Calculated properties

[r2SCAN+rVV10] KNaTl2Cl4 (space group P2/m): splitting of the top two valence bands = 0.41 eV
[r2SCAN+U] Ba2ZnFeO6 (space group Fm-3m): oxygen 2p occupation number per atom = 5.1, occupied O 2p band center relative to the Fermi level = -1.97 eV
[r2SCAN] Sr2ScPt3As4 (space group P-4m2): R at λ = 450 nm = 38 %, R at λ = 550 nm = 39 %, R at λ = 633 nm = 36 %, R at λ = 650 nm = 36 %
[r2SCAN] HoBi2O4Cl (space group P4/mmm): electron effective mass = 0.29 mₑ
[r2SCAN] Mn4Ga11 (space group P-1): single-crystal elastic constant C11 = 149 GPa, single-crystal elastic constant C12 = 30.5 GPa, single-crystal elastic constant C13 = 47.7 GPa, single-crystal elastic constant C22 = 135 GPa, single-crystal elastic constant C23 = 52.9 GPa, single-crystal elastic constant C33 = 112 GPa
[r2SCAN] YAg5Al2 (space group Immm): R at λ = 450 nm = 45 %, R at λ = 550 nm = 58 %, R at λ = 633 nm = 68 %, R at λ = 650 nm = 70 %
[r2SCAN] EuBe13 (space group Fm-3c): bulk modulus B = 103 GPa
[r2SCAN] Ti3Ni12Al (space group P4/mmm): mean atoms-in-molecules (AIM) charge on Ti = 1.45 e, mean atoms-in-molecules (AIM) charge on Ni = -0.53 e, mean atoms-in-molecules (AIM) charge on Al = 2.01 e
[r2SCAN] Hf9InSn2 (space group P4/mmm): real dielectric function ε1(633 nm) = -8.1, absorptive part ε2 of the complex permittivity for 633 nm light = 18
[r2SCAN+rVV10] Ca3La5Se8 (space group R-3m): real dielectric function ε1(633 nm) = 1.3, absorptive part ε2 of the complex permittivity for 633 nm light = 2.7
[r2SCAN] Ti2Pt9Sb (space group P4/mmm): absorption cross section per particle volume (C_abs/V) for a small sphere immersed in water, 400 to 700 nm = 6.9 μm²/μm³, absorption cross section per particle volume (C_abs/V) for a small sphere immersed in water, 700 to 1350 nm = 3.1 μm²/μm³
[r2SCAN+rVV10] Ag2CrTe4 (space group Imma): average volume per atom = 27.5 A^3/atom
[r2SCAN+rVV10] La2SnTe (space group R-3m): interband ε2 at 3 eV = 8.1, interband ε2 at 5 eV = 7.5
[r2SCAN] IrIn6Ge2 (space group P-62m): energy width ΔE of the hyperbolic window = 0.00 eV, ⟨ε2^inter⟩ (800–2500 nm) = 58
[r2SCAN] Rh3Se4 (space group P-1): single-crystal elastic constant C44 = 50.0 GPa, single-crystal elastic constant C55 = 49.5 GPa, single-crystal elastic constant C66 = 49.3 GPa, single-crystal elastic constant C14 = -7.6 GPa, single-crystal elastic constant C15 = -16.5 GPa, single-crystal elastic constant C16 = 19.9 GPa
[r2SCAN] SmBi2O4I (space group P4/mmm): G = 39.5 GPa, Young's modulus E = 99.8 GPa, Poisson's ratio ν = 0.26, mass density = 8.31 g/cc, modulus of hydrostatic compression = 64.0 GPa, Ranganathan–Ostoja-Starzewski anisotropy index = 1.3
[r2SCAN+rVV10] TlAgZrTeSeS (space group P21/m): avg. Bader vol. (Tl) = 28.7 Å³, avg. Bader vol. (Ag) = 19.5 Å³, avg. Bader vol. (Zr) = 13.5 Å³, avg. Bader vol. (Te) = 35.3 Å³, avg. Bader vol. (Se) = 30.4 Å³, avg. Bader vol. (S) = 25.9 Å³
[r2SCAN+rVV10] CsAu3Se2 (space group P-3m1): Pugh's ductility index (B/G) = 2.37, speed of longitudinal sound waves = 1.89 km s⁻¹, transverse elastic wave velocity vt = 0.98 km s⁻¹, average elastic wave velocity vm = 1.10 km s⁻¹, T_Debye = 106 K, minimum lattice thermal conductivity κ_min = 0.23 W/m·K
[r2SCAN+rVV10] MnC10O2N8H8 (space group P-1): hydrostatic pressure coefficient of the energy gap = -102 meV/GPa, calculated derivative of the band gap with respect to ln V = 1.26 eV, calculated derivative of the smallest direct gap with respect to ln V = 1.24 eV, volume dependence of the magnetic moment, ∂ln m/∂ln V = 0.00, modulus of hydrostatic compression = 12.4 GPa
[r2SCAN+rVV10] Cs2Ni3Se4 (space group Fmmm): Pugh's ductility index (B/G) = 2.01, speed of longitudinal sound waves = 2.94 km s⁻¹, transverse elastic wave velocity vt = 1.61 km s⁻¹, average elastic wave velocity vm = 1.79 km s⁻¹, T_Debye = 180 K, minimum lattice thermal conductivity κ_min = 0.39 W/m·K
[r2SCAN] Fe2Co (space group P-3m1) (remark: metallic, and in good metals electrons carry most of the heat): Pugh's ductility index (B/G) = 1.90, speed of longitudinal sound waves = 6.37 km s⁻¹, transverse elastic wave velocity vt = 3.55 km s⁻¹, average elastic wave velocity vm = 3.95 km s⁻¹, T_Debye = 522 K, minimum lattice thermal conductivity κ_min = 1.5 W/m·K
[r2SCAN+U] CuCr2PuO8 (space group Cmmm): unsigned on-site spin magnetic moment (Cu, w/ SOC) = 0.83 Bohr magnetons, unsigned on-site spin magnetic moment (Cr, w/ SOC) = 1.97 Bohr magnetons, unsigned on-site spin magnetic moment (Pu, w/ SOC) = 2.29 Bohr magnetons, total spin moment (SOC included) = 4.92 μB per formula unit
[r2SCAN] Ba2AlTe3O12 (space group R-3m): bare Drude plasma energy = 2.09 eV, energy of the lowest plasmon mode = 1.11 eV, onset of interband transitions = 0.67 eV, extent of the optically clear region above the plasmon energy = 3.17 eV, αs (opaque sample) = 85 %, VLT (10 nm film) = 98 %
[r2SCAN] RuRh5Pd2 (space group I4/mmm): lightness in the CIE L*a*b* color space = 92, a* (CIELAB colour) = 0.00, b* = 3, CIELAB chroma C* = 3